According to r2SCAN meta-GGA, hexagonal AlGaLa (P-6m2) has a mean interband ε2 from 800 to 2500 nm of 15.